Simulation summary

Crystal  Symmetry  Case  Functional  Remark  Result
InAlBP₃  P3m1  -  DFT-LDA  without LO-TO splitting  maximum zone-center phonon frequency (no LO-TO splitting) 711 1/cm
Ta₂W₂MoN₅  P3m1  uniaxial [0001] strain of +2.4%  HSE06 hybrid DFT  -  mean atomic volume 10.4 Å³ per atom
Ca₂ZrSnN₄  P2/m  at a pressure of 6 GPa  MACE-MPA-0 (machine-learned potential)  -  mean atomic volume 13.0 Å³ per atom
AlGe₂Sb  I4̄2d  -  GGA-PBEsol  -  mean atomic volume 26.3 Å³ per atom